With r2SCAN meta-GGA, we obtain for tantalum at the coincidence interface joining Ru(0001) to β-Si$_{3}$N$_{4}$(0001) (substituting on the most compressed Ru site, one solute atom per 1.58 nm², matched at 25:3 surface cells, rotated by 30°, Si$_{3}$N$_{4}$ strained by 2.6% and 2.6%) (remark: not checked against measurements; an idealized interface, with no sites tried inside the Si3N4) a segregation energy from a substitutional site in bulk Ru (negative if bound) of -0.60 eV.